DFT (r2SCAN) gives Sr2Cd11C13N26 [P-1] (close pair) an interaction energy of the pair (negative for attraction) of 0.015 eV.
B1WC gives an Er-for-Gd substitution (Er_Gd) in zircon GdVO₄ (1-in-6 replacement) (remark: doubtful) a calculated widest gap near the Fermi level of 2.818 eV.